First-principles data

In3Ni8Ag [No. 160] by PBEsol => heat of formation -0.01 eV per atom